* (110) FeCo4 surface (I4/m), 13.2 Å thick film: BEEF-vdW (remark: doubtful: it includes the strain energy of another functional's geometry) surface formation energy 2.49 J m-2
* (101) Ru4FeIr4 surface (I4/mmm), 10.2 Å thick film: DFT (PBEsol) surface formation energy 3.53 J m-2
* (100) NiIn2 surface (Fddd), 7.9 Å thick film: r2SCAN meta-GGA surface formation energy 0.82 J m-2
* bismuth phosphate (BiPO4) (Cmcm), (100) slab, 10.5 Å thick film: r2SCAN meta-GGA surface formation energy 0.51 J m-2
* (100) Pd2AuAg2In2 surface (C2/m), 9.1 Å thick film: HSE06 hybrid DFT (remark: doubtful: it includes the strain energy of another functional's geometry) surface formation energy 0.97 J m-2
* (11-20) NiCu3 surface (P-6m2), 5.0 Å thick film: EAM (force field) surface formation energy 2.42 J m-2
* CdS (R3m), (11-20) surface, 10.3 Å film: Stillinger-Weber (force field) surface formation energy 0.92 J m-2
* (100) SrInP surface (P4/nmm), 8.6 Å thick film: r2SCAN meta-GGA surface formation energy 0.77 J m-2